formula & symmetry & case & theory & remark & calculated largest eigenvalue gap in the neighborhood of the Fermi level [eV] & experimental value \\
\hline
2H delafossite silver aluminate & - & Ge$_{\mathrm{Ag}}$, substituted fraction x = 1/8 & HSE06 & doubtful & 0.653 & undoped AgAlO2 (orthorhombic β, Pna21): band gap = 2.95 eV \\
tetragonal Cu$_{2}$O$_{2}$Sr & I4$_{1}$/amd, No. 141 & Ti$_{\mathrm{Sr}}$, substituted fraction x = 1/6 & DD-r²SCANH & doubtful & 1.048 & undoped Cu2O2Sr (tetragonal, I41/amd): optical gap = 3.3 eV (direct, approximate) \\